Calculated properties

Calculations on the tantalum copper phosphide Ta6CuP2 (space group P-62m) with PET-MAD-S 1.6 (machine-learned potential) (remark: doubtful: the cell is unstable against strain in DFT) yield a bulk modulus of 206 GPa.
With DFT-HSE06, we obtain for RbAlAsH (space group P6_3mc) a bulk modulus of 36 GPa.
Calculations on intermetallic V3In (space group Cmcm) (on the lattice of V3Al) with DFT-PBEsol yield a bulk modulus of 237 GPa.
Calculations on intermetallic LaSr3Pd (space group I4mm) with DFT-HSE06 yield a bulk modulus of 17 GPa.
Calculations on intermetallic Ir2Co3Ag (space group P3m1) with PET-OMat-S (machine-learned potential) yield a bulk modulus of 180 GPa.
Calculations on PdCo2Pt5Ni2 (space group P2/m) with DFT-PBEsol yield a bulk modulus of 251 GPa.
With SevenNet-0 (machine-learned potential), we obtain for the barium ruthenium oxide Ba2Ru2O7 (space group Fd-3m) a bulk modulus of 138 GPa.
Calculations on silver aluminate (AgAlO2) (space group P6_3/mmc) with DFT-PBEsol yield a bulk modulus of 171 GPa.
With DFT-PBEsol, we obtain for intermetallic Hf3Mn3Ru4Ir2 (space group P4/mmm) a bulk modulus of 218 GPa.
Calculations on the vanadium iron cobalt silicide VFeCoSi (space group P4_222) with PET-OMat-S (machine-learned potential) yield a bulk modulus of 209 GPa.
Calculations on RbCaClBr2 (space group Cmcm) (on the lattice of KCaClBr2) with DFT-PBEsol yield a bulk modulus of 29 GPa.
Calculations on zirconium digermanide (ZrGe2) (space group P6_222) with PET-OMat-S (machine-learned potential) yield a bulk modulus of 104 GPa.